[r²SCAN] AgAlSSe (I212121), temperature: 300 K: cubic force at classical thermal amplitudes (% of harmonic) = 21, four-phonon share of heat-carrying phonon scattering in per cent = 32, percentage contribution of tunneling to thermal conductivity = 22